First-principles data

HfV2C2Si (P3m1) (-3.6% biaxial strain in the (0001) plane) was studied in PBE, where its (0001) out-of-plane strain equals 3.546 %.

Within PBE, cubic NaKO (F-43m, no. 216) is found to have a minimum optical phonon frequency ω$_{min}$ at the Γ point (imaginary modes negative) of 183.0 cm⁻¹.

β-Si$_3$N$_4$ (biaxial ε$_∥$ = +3.6%, (0001) plane) was studied in HSE06@PBE, where its theoretical E$_g$ equals 5.34 eV. Experimentally, unstrained Si3N4 (amorphous) has a band gap of 5.0 eV (approximate value).

Within LDA, Sn3PO4F3 (R3) (+1% biaxial strain in the (0001) plane) (remark: doubtful) is found to have an electron effective mass m* of 0.91 mₑ.

rhombohedral CdCl$_2$ (R-3m, no. 166) (uniaxial strain ∥ [1-100]: -1.5%) was studied in PBE+D3(BJ) (remark: without LO-TO splitting), where its top zone-centre optical mode equals 226 cm⁻¹.

Within PBE, monoclinic LaAsTe$_3$ (P2$_1$/m, no. 11) (uniaxial strain ∥ [100]: +1.5%) is found to have a cell volume per atom of 31.5 Å3/atom.

Within MACE-MPA-0+D3(BJ) (machine-learned potential), rhombohedral LiHTa$_2$O$_6$ (R3, no. 146) (pressure: 1.5 GPa) is found to have a cell volume per atom of 9.7 Å3/atom.

Within PBE, monoclinic HfWTi$_2$Si$_4$ (Pm, no. 6) (uniaxial strain ∥ [010]: +2%) is found to have a density of electronic states g(E) within roughly 0.2 eV on either side of the Fermi level of 0.620 states/eV per atom.